Sc2Au4ZnGa (R-3m) by PET-OMat-S (machine-learned potential) => formation enthalpy -0.63 eV per atom
trigonal Na$_6$OTe$_2$ (P$\bar{3}$m1), (10$\bar{1}$0) face, 5.9 Å thick layer by MS0 (remark: doubtful: it includes the strain energy of another functional's geometry) => E$_{surf}$ 0.43 J/m2
Ag2Al (P-62m), neutral Al-on-Ag antisite (12-fold site), 27-atom cell, Al-rich by PET-OMAD-S (machine-learned potential) => defect formation energy 0.19 eV
monoclinic Pb$_5$SnTe$_6$ (P2/m) by r2SCAN => cell parameter a 7.973 Å, cell length b 4.601 Å, c 11.27 Å
CuAl2-type Ta$_2$Ni, substitutional Ge on the Ni site, substitution level 1/8 by HSE06 => near-Fermi-level density of states (DOS, window half-width ≈ 0.4 eV) 0.622 states/eV per atom
orthorhombic TaNb$_2$MoS$_8$ (Pmm2), neutral missing Nb atom (site 1 of 2), 24-atom simulation cell by LAK => near-Fermi-level density of states (DOS, window half-width ≈ 0.4 eV) 0.464 states/eV per atom
trigonal ordered Sc$_{0.5}$In$_{0.5}$N (P3m1), (11$\bar{2}$0) face, 8.9 Å thick layer by HSE06 => theoretical band-gap energy 1.97 eV
tetragonal Ca$_2$Ir$_4$InGe$_3$ (P$\bar{4}$m2), substitutional As on the Ge site (4-fold site), 16.7% As substitution by HSEsol => near-Fermi-level density of states (DOS, window half-width ≈ 0.4 eV) 0.340 states/eV per atom
Ca$_2$Pd$_3$, (110)-oriented film, ≈9 Å thick, Ca → La substitution at the outermost Ca sites by optPBE-vdW => near-Fermi-level density of states (DOS, window half-width ≈ 0.2 eV) 0.414 states/eV per atom
monoclinic K$_6$Fe$_2$O$_5$ (Cm), substitutional Cl on the O site (site 2 of 3), substitution level 1/10 by r²SCAN0 => theoretical largest energy gap near the Fermi level 2.918 eV, theoretical highest occupied to lowest unoccupied eigenvalue gap 2.918 eV, net spin magnetic moment per cell 1 μB, largest on-site spin moment 3.499 μB
NaNiAsO4 (R-3), N substituting for O (3-fold site), 1 in 24 by r2SCAN => net spin magnetic moment per cell 11 μB, largest on-site spin moment 1.687 μB
trigonal La$_3$Pd$_2$CuAl$_3$ (P31m) by TASK => near-Fermi-level density of states (DOS, window half-width ≈ 0.4 eV) 0.444 states/eV per atom